DFT results

Q: What does MS2 give for HfZr2TiO8 in C222 (+3% biaxial strain in the (010) plane)?
A: The theoretical band gap is 3.05 eV.